{"formula": "Zr3Ti4As4", "sg": "Immm", "xc": "LDA", "density of electronic states g(E) within roughly 0.4 eV on either side of the Fermi level [states/eV per atom]": 0.708}